DFT results

With B3LYP, we obtain for Ni<sub>3</sub>S<sub>4</sub> (trinickel tetrasulfide) in #227 a total magnetic moment per atom of 0.00 Bohr magnetons per atom.
With DFT (LDA), we obtain for V<sub>4</sub>O<sub>7</sub> (tetravanadium heptoxide) in #2 a total magnetic moment per atom of 0.08 Bohr magnetons per atom.